DFT results

According to DFT (r2SCAN), a neutral V_O center (next to 1 Mg, 1 Si and 2 Zn) in MgZn3Si2O8 (Imm2) (28-atom cell, from the pure elements) has an energy of formation of 5.6 eV.